Ge, P substitutional (P_{Ge}) / DFT-r2SCAN / Bader charge of the P atom in charge state +1: -0.61 e